Calculations on the gas-phase dissociative electron attachment e⁻ + Mo(MeCp)(CO)(NO) → Mo(MeCp)(CO)⁻ + NO with r2SCAN-D4//ωB97X-D3(BJ) (remark: not checked against measurements; a ground state's spin is unsure) yield a reaction threshold energy from thermochemistry at 0 K of 2.87 eV.
With B2GP-PLYP-D3(BJ)//ωB97X-D3(BJ), we obtain for the gas-phase DEA channel In(O2CH)3 + e⁻ → In(O2CH)2⁻ + O2CH (remark: not checked against measurements) a reaction threshold energy from thermochemistry at 0 K of 1.37 eV.
With r2SCAN-D4//ωB97X-D3(BJ), we obtain for the gas-phase dissociative electron attachment e⁻ + SiCl2(OMe) → SiCl(OMe) + Cl⁻ (remark: not checked against measurements) a reaction threshold energy from thermochemistry at 0 K of -0.57 eV.
With PBE0-D3(BJ)//ωB97X-D3(BJ), we obtain for the gas-phase dissociative electron attachment e⁻ + SeMe(NCO) → Se(NCO) + CH3⁻ (remark: not checked against measurements) a reaction threshold energy from thermochemistry at 0 K of 2.65 eV.
With ωB97M-V//ωB97X-D3(BJ), we obtain for the gas-phase ion-pair formation e⁻ + GeH2(NMe3) → GeH(NMe3)⁺ + H⁻ + e⁻ (remark: not checked against measurements) a reaction threshold energy from thermochemistry at 0 K of 8.17 eV.
Calculations on the gas-phase dissociative electron attachment e⁻ + Ir(OMe)3 → Ir(OMe)2⁻ + OCH3 with CCSD(T)//ωB97X-D3(BJ) (remark: not checked against measurements) yield a reaction threshold energy from thermochemistry at 0 K of 1.10 eV.
Calculations on the gas-phase dissociative ionization e⁻ + Sn(vinyl)3 → Sn(vinyl)2 + C2H3⁺ + 2 e⁻ with ωB97M-V//ωB97X-D3(BJ) (remark: not checked against measurements) yield a reaction threshold energy from thermochemistry at 0 K of 10.30 eV.
With ωB97M-V//ωB97X-D3(BJ), we obtain for the gas-phase dissociative electron attachment e⁻ + ZrCl(NH2)3 → ZrCl(NH2)2⁻ + NH2 (remark: not checked against measurements) a reaction threshold energy from thermochemistry at 0 K of 3.79 eV.